Calculated properties

Task: estimate the HSE06 result for Ni12CoFe3 (space group Amm2) (remark: doubtful: it includes the strain energy of another functional's geometry).
Answer: energy of mixing from CoNi3 and FeNi3 in the I4/mmm structure -2.254 meV/atom